Calculated properties

the first transition state in the aqueous oxidation of the Ge-Si bond of GeH(SiH3)(OH)-SiH3 (a cluster model of SiGe) by H2O2 with HF, 3 further explicit waters, etchant at 1 mol/L, its parts already together, multistep oxidation; at this point: Si-F forms and 2 H transfers
functional: ωB97M-V/SMD//B3LYP-D4
Ge-Si Wiberg bond order (bond to the leaving group): 0.94
intrinsic atomic orbital charge on the central Ge: 0.43 e
intrinsic atomic orbital charge on the leaving Si: 0.55 e

amorphous HfO₂/monolayer WSe₂ stack, O atom (bonded to 4 Hf at 2.11 to 2.27 Å; 2.6 Å from the defect's centre; 5.0 Å into the amorphous HfO2 from the interface) at an O vacancy (charge 0; 6.4 Å into the amorphous HfO2 from the interface) in a stack
functional: HSE06 on HSE06+D3(BJ) geometries
remark: one small model of the interface
intrinsic-atomic-orbital (IAO) charge of O (ground state): -0.80 e

ordered Hf₀.₅Zr₀.₅O₂ in Pc, No. 7, Ti_Hf-F_O complex, polar orthorhombic phase, Hf and Zr in alternate (001) planes, charge 0, spin 1/2, on the O site with 2 Hf and 1 Zr at a mean 2.11 Å, about C1 symmetry, nucleus: Zr with 7 O at 2.04 to 2.25 Å, 3.35 Å from the atom with the most spin
functional: r2SCAN on HSE06 geometries
remark: hardly checked against measurements for such a metal; the isotropic part lacks core polarization; in a test radical the isotropic part was over 25% off the all-electron value
axial ⁹¹Zr hyperfine coupling b (A∥ = a + 2b): 0.30 MHz

amorphous In-Ga-Zn-O (In:Ga:Zn = 4:1:1), In atom (bonded to 6 O; to 7 O without the defect; 2.55 Å from the defect) at an O vacancy (charge +2; the missing O was bonded to 4 In; nearest metals In at 2.0 Å, In at 2.6 Å, In at 2.6 Å, In at 2.7 Å and In at 3.6 Å)
functional: HSE06 on r2SCAN geometries
remark: such values missed their lab check, which had only other elements; a learned potential made the glass; includes a lasting rearrangement of the glass; the sign means little, as η is near 1
quadrupole coupling C_Q of ¹¹⁵In: 148 MHz

reaction Ru(dmbd)(CO)3* → Ru(CH3C(CH)C(CH2)CH3)(CO)3* + H* on Ru(10-15) precovered with 11.8 H per nm², 1.69 nm² cell, dmbd: 2,3-dimethylbutadiene
functional: RPBE//rev-vdW-DF2
remark: an adsorbed state may be short-lived; it may split as it lands; the reactant is unbound in this method, so this means little
activation barrier from the adsorbed reactant: 0.96 eV

pristine NiSi(010) in the Pnma setting with b as the smallest lattice parameter, N atom (bonded to 2 C and Hf) of intact adsorbed HfCp(NMe2)3, at a coverage of 0.44/nm²
functional: RPBE ΔSCF on r2SCAN+rVV10 geometries
remark: its lab check passed, but had no case like this; the thin slab distorts; the surface is metastable, as it has a lower form
core-level N 1s binding energy (from the Fermi level, calibrated to one measured line): 398.16 eV

Si vacancy with added 2 H near the interface of nitrided SiO2 on 4H-SiC(11-20), depth 2.2 Å in 4H-SiC, interface 1
functional: HISS
remark: one site in one model; a metastable level in HSE06; the defect moves or rebonds away from this site; includes a wider rearrangement of the stack; the same calculation in HSE06 missed its lab check
transition level above valence band of 4H-SiC (+2/+1): 0.81 eV

aminated m-HfO₂(001) (3.8 μ-NH₂ nm⁻², 3.8 μ-OH nm⁻²), surface N atom (bonded to H and 2 Hf, and to Cl of the adsorbate; level with the adsorbate-free surface's top heavy atom) beside reacted Cl2 (split into Cl (on Hf) and Cl (on N)), at a coverage of 0.95/nm²
functional: r2SCAN+rVV10
remark: the surface is metastable, as it has a lower form; other products may be lower
bond length N-H: 1.02 Å
shortest bond length N-Hf: 2.26 Å
longest bond length N-Hf: 2.30 Å
bond length N-Cl (to the adsorbate): 1.74 Å

SiHCl₃ adsorbate on the (110) face of fluorinated rutile SnO₂, 4.7 terminal F/nm² and 4.7 bridging F/nm², coverage 0.78 × 10¹⁴ cm⁻², molecular state
functional: r2SCAN+rVV10
remark: not checked against measurements; depends on the slab's thickness; at best metastable, as a reacted form is lower in r2SCAN+rVV10
adsorption energy (negative if bound): -0.43 eV

structurally distorted (100)-oriented cubic TaN with a bare surface, Cl atom (in Cl2Ga; bonded to Ga, and to Ta of the surface; one of 2 alike) of reacted GaCl3 (split into Cl2Ga (on Ta) and Cl (on Ta)), at a coverage of 0.65/nm²
functional: RPBE ΔSCF on r2SCAN+rVV10 geometries
remark: its lab check passed, but had no case like this; the thin slab distorts; the surface is metastable, as it has a lower form; the slab is probably too thin, so it may be 0.4 eV off; other products may be lower
core-level Cl 2p3/2 binding energy (from the Fermi level, calibrated to one measured line): 199.01 eV

Y segregated at the Σ3 (111)[11̄0] symmetric tilt grain boundary in fcc Cu, lowest-energy site, one solute atom per 0.66 nm²
functional: r2SCAN
shortest Y-Cu distance from the solute: 2.66 Å
Bader charge of the Y solute: 1.52 e
Voronoi volume of the Y solute: 13.6 Å³

wet-chemical Si-H bond oxidation by aqueous HOCl in a Si(SiH₃)₃-H cluster representing silicon, microsolvated by 3 additional waters, 1 mol/L etchant, concerted oxidation
functional: ωB97M-V/SMD//B3LYP-D4
remark: this method missed its lab check; the change with temperature is unreliable; only the oxidant's O transfer was searched, and its Cl transfer may be much faster
log10 of the Eyring rate per bond in s⁻¹ (80 °C, 1 mol/L of etchant): -9.6

Al₂Cu in I4/mcm, No. 140, randomly distributed substitutional P on Al sites, defect-to-lattice-site ratio 2.9:100, corresponding to 4% of the aluminum positions
functional: PBEsol
typical distance from P to the nearest P: 4.92 Å
typical distance from P to the nearest Cu: 2.47 Å
typical distance from P to the nearest Al: 2.51 Å
typical distance from Cu to the nearest Cu: 2.41 Å
typical distance from Cu to the nearest Al: 2.53 Å
typical distance from Al to the nearest Al: 2.70 Å

As dangling bond (backed by two Ga) with O in place of the As near the interface of Al2O3 on As-terminated GaAs(001), top interface Al₂O₃/GaAs(001) with As termination, no. 1, 0.7 Å on the GaAs side
functional: r2SCAN
remark: one site in one model; one charge is only metastable; the defect moves or rebonds away from this site; the carrier is trapped on other atoms nearby; its depth differs with its charge; the same calculation in HSE06 missed its lab check
transition level above valence band of GaAs (+2/+1): -1.32 eV

the reaction RhCl3* + H* → RhCl2* + HCl* on Rh(111) precovered with 11.9 H per nm², 1.01 nm² cell
functional: rev-vdW-DF2
remark: the barrier may be too high, as the path starts above the reactants' lowest state; the barrier may be too low, as DFT didn't follow the whole path; DFT didn't follow the whole path
Rh-Cl distance in the transition state (breaking bond): 2.43 Å
Cl-H distance in the transition state (forming bond): 1.56 Å
magnitude of the transition state's imaginary frequency (rigid slab): 622 cm-1
net Bader charge on the adsorbate in the transition state: -0.38 e
zero-point correction to the forward barrier: -0.08 eV

tetragonal TiSrO₃ in I4/mcm, No. 140, Tc_Ti defect, charge -1, spin 1, about C2h symmetry, nucleus: O with 2 Ti at 1.91 to 2.00 Å and 2 Sr at 2.65 to 2.71 Å, 4.42 Å from the atom with the most spin, mean of 4 alike
functional: r2SCAN on HSE06 geometries
remark: some of the distortion may be the host's own
quadrupole coupling eQVzz/h of ¹⁷O: -0.85 MHz
net spin on the atom (in its Voronoi cell): 0.001 electrons

β-ZrF₄(100) plus one ZrF₄ formula unit, reaction Zr(dmae)* + 3 F* → ZrF3(dmae)(g) (dmae = 2-dimethylaminoethoxide) at the added Zr atom (originally bonded to 6 F), in-plane supercell area: 1.54 nm2
functional: HSE06-D3(BJ)//r2SCAN+rVV10
remark: not checked against measurements
desorption energy of the etch product: 2.53 eV

gas-phase formation of AlH(CH₃)(OOH) and CH₄ from AlH(CH₃)₂ and H₂O₂ by protonolysis
functional: PBE0-D3(BJ)//ωB97X-D3(BJ)
reaction enthalpy at 298 K: -148.3 kJ/mol

OH on iridium(111) with a Me-amd precoverage of 2.5 per nm², 1.61 nm² cell, Me-amd: N,N'-dimethylacetamidinate
functional: optB88-vdW//rev-vdW-DF2
remark: the same calculation in rev-vdW-DF2 missed its lab check on clean surfaces
formation energy (against H2O(g) and H2(g)): 0.10 eV

diamond (C), Be_C-B_C complex, ground-state structure at each charge state q
functional: DD-r2SCAN
remark: the pair may not be bound
lowest principal value of the elastic dipole (positive if it expands the crystal) (charge -2, Fermi level at the valence band top): 10.5 eV
middle principal value of the elastic dipole (positive if it expands the crystal) (charge -2, Fermi level at the valence band top): 20.7 eV
highest principal value of the elastic dipole (positive if it expands the crystal) (charge -2, Fermi level at the valence band top): 20.7 eV

TiB₂ in P6/mmm, No. 191, vacancy-mediated Fe diffusion, at a Ti lattice site with a paired Ti vacancy, rich limits bounded by the pure elements or by spontaneously forming vacancies, no competing compounds included
functional: r2SCAN
remark: this method missed its lab check; may not be converged with the cell's size; diffusion in real samples may be far faster
activation energy of diffusion with equilibrium vacancies (Ti-rich): 10.40 eV
activation energy of diffusion with equilibrium vacancies (B-rich): 7.04 eV

subsurface interstitial N under the Si/Ti-terminated C54-TiSi2(131) surface, axes a < b < c, the most weakly bound atom of an adsorbed layer of 5.4 N atoms/nm² (4 per cell), with the others left on the surface, most stable site up to 2.15 Å deep
functional: rev-vdW-DF2
remark: metastable, as a structure with a displaced host atom lies lower
largest displacement of a host atom (in the cell, from all its N atoms together): 0.73 Å
strain energy of the host lattice (in the cell, from all its N atoms together): 1.77 eV

α-AlF3(01-12) at its sixfold site, reaction Al* + 3 F* + 2 HBr(g) → Al vacancy + AlFBr2(g) + 2 HF(g) at a top Al atom (originally bonded to 6 F), 1.92 nm² cell
functional: ωB97M-V//r2SCAN+rVV10
remark: r2SCAN+rVV10 missed its lab check on which materials etch
overall reaction energy per atom removed: 5.96 eV

N_O defect near the interface between amorphous Al₂O₃ and the amorphous InGaZn₄O₇ beneath it, 0.0 Å deep in the a-Al₂O₃ layer measured from interface 1, bonded to 2 Al and 2 Zn
functional: HISS
remark: one site in one model; includes a wider rearrangement of the stack; the same calculation in HSE06 missed its lab check
transition level above valence band of amorphous InGaZn4O7 (+3/+2): 1.05 eV

amorphous GaZnO_x (Ga/Zn = 5/1), O atom (bonded to 2 Ga and 1 Zn; 2.67 Å from the defect) at an O vacancy (charge 0; the missing O was bonded to 2 Ga and 1 Zn; nearest metals Ga at 1.6 Å, Ga at 1.6 Å, Zn at 2.3 Å, Ga at 2.9 Å and Ga at 3.2 Å)
functional: r2SCAN
remark: not checked against measurements; a learned potential made the glass; with the core hole its sign may differ
initial-state O 1s binding-energy shift (relative to its element's mean in the defect-free film): 0.07 eV
initial-state O 1s binding-energy shift (relative to the same atom without the defect): -0.03 eV

In₂O₃ in the amorphous state, reaction In-O + HCl → In-Cl + H-O of one molecule with one In-O bond, lowest value found among bonds of this type
functional: r2SCAN+rVV10
remark: this method missed its lab check on reaction energies; a learned potential made the glass; the search is unsure in glasses with a metal; the attacked bond doesn't fully break
reaction energy (from the free gas and the empty glass, negative if favourable): -0.66 eV

amorphous InGaZnO4 with 6.9 OH per nm², band of the antisymmetric Al-C stretch of CH3 bonded to Al (mixed with the skeletal bend at Al bonded to two C and two O; one mode per cell) at the reacting site before the step O-H* + O-AlMe2* → (O)2AlMe* + CH4 (earlier: AlMe3 monomer binds at O-H and loses Me as CH4), 1.2 nm² cell
functional: r2SCAN+rVV10
remark: such values missed their lab check in r2SCAN+rVV10; one small patch, and a learned potential made the glass; noisy force constants
harmonic wavenumber: 681 cm-1

yttrium-doped, cation-deficient ZnO, hexagonal BN-like polymorph with planarity enforced, 12.5% dopant and 6.25% compensating vacancies on cation sites, no applied stress, one SQS realization with cell contents Zn₃₉Y₆O₄₈
functional: r2SCAN+rVV10
mean Bader charge of Zn: 1.30 e
mean Bader charge of Y: 2.18 e
mean Bader charge of O: -1.33 e

isolated Ge adatom on Hf(0001)
functional: r2SCAN+rVV10
remark: not checked against measurements; the slab's magnetism may be an artefact
adsorption energy from the free atom (negative if bound): -4.912 eV

RuAl(110) (clean surface), C atom (in C4H9S; bonded to 2 H and 2 C; one of 2 alike) of reacted BuSH (split into C4H9S (on Ru) and H (on Ru)), at a coverage of 1.00/nm²
functional: RPBE ΔSCF on r2SCAN+rVV10 geometries
remark: not checked against measurements; other products may be lower
core-level C 1s binding-energy shift (relative to C bonded to 2 H and 2 C in gaseous BuSH, the lower in binding energy of 2 such, after adding the adsorbate-free surface's work function): -1.32 eV

amorphous In-Ga-Zn-O (In:Ga:Zn = 1:3:6), O atom (bonded to 1 In, 1 Ga and 1 Zn; 3.19 Å from the defect) at an O vacancy holding one H (charge -1; as H on metal; the missing O was bonded to 1 Ga and 3 Zn; nearest metals Zn at 1.5 Å, Ga at 1.7 Å, Zn at 2.0 Å, Zn at 2.3 Å and Ga at 3.5 Å)
functional: HSE06 on r2SCAN geometries
remark: such values missed their lab check; a learned potential made the glass; metals trap two of the electrons, and in HSE06 such forms are almost never as stable as charge +1
quadrupole coupling C_Q of ¹⁷O: 5.85 MHz

interstitial-type H defect near the interface of a monoclinic HfO₂(001) layer on non-crystalline SiO₂, on the a-SiO₂ side, 0.2 Å from interface 2, bonds: 1 O at charge +2, 1 Hf and 1 Si at charge -1
functional: HSE06
remark: one site in one model
net spin moment (charge state +2): 1 μB
length of the H atom's shortest bond, to O (charge state +2): 0.981 Å
intrinsic atomic orbital (IAO) charge of the H atom (charge state +2): 0.41 e
largest Hirshfeld spin of one atom, on O (charge state +2): 0.86 μB